Simulation summary

1. Si dangling bond (backed by three Si) with added O near the nitrided SiO₂/Si(001) interface, 1.4 Å into the Si from interface 1: HISS (remark: one site in one model; shallow levels aren't counted; a lower structure may be missing; the passivant also bonds to other atoms; the defect moves or rebonds away from this site) equilibrium charge state at E_F = E_VBM of Si 1 e, q at E_F = E_CBM of Si -1 e